First-principles data

MgCN2 [P63/mmc], Sc on Mg's site by r2SCAN with HSE06 band edges (remark: further charges may be stable) => trap level Et − Ev (1−/1+) 3.78 eV, trap depth Ec − Et (1−/1+) 1.19 eV
4H-SiC [P63mc], B on Si's site next to Ge on Si's site by r2SCAN => acceptor ionization energy (1−/0) 0.10 eV
CaAlB3O7 [Cmme], (010) surface, ending in BO over 2 O, from the bulk band edges by HSE06 => conduction band minimum below the vacuum level 2.10 eV
α-TiNBr [Pmmn, no. 59], Se_Br defect, chemical potential limit: equilibrium with host decomposition phases by r2SCAN+rVV10 with HSE06 band edges => charge-state +2 formation energy (EF at the VB maximum) 0.90 eV, charge-state +1 formation energy (EF at the VB maximum) 1.10 eV, charge-state 0 formation energy (EF at the VB maximum) 1.64 eV, charge-state -1 formation energy (EF at the VB maximum) 2.02 eV
Cr(SO4)F [C2/c], (10-1) surface, ending in O over CrSO2F by r2SCAN+U => site-projected magnetic moment of the outermost Cr atoms 2.35 Bohr magnetons
K2PbO6H6 [R-3, no. 148], V_O defect by r2SCAN with HSE06 band edges (remark: further charges may be stable) => no-phonon line energy for hole trapping by the defect in charge state +1 2.13 eV, relaxation energy E_rel (hole capture, initial charge +1) 1.40 eV, ⟨ħω⟩ (h⁺ capture, initial q = +1) 78 meV, classical hole capture barrier from the configuration coordinate diagram (initial charge +1) 0.09 eV
RhSr2SbO6(10-1) [P21/c, no. 14], terminated by 2 O, with O beneath, from the bulk band edges by HSE06 => conduction band minimum below the vacuum level 3.89 eV
spinel Mg2GeO4, O_i defect by r2SCAN with HSE06 band edges (remark: further charges may be stable) => number of unpaired electrons in the +1 charge state 1, number of unpaired electrons in the 0 charge state 0.00, number of unpaired electrons in the -2 charge state 0.00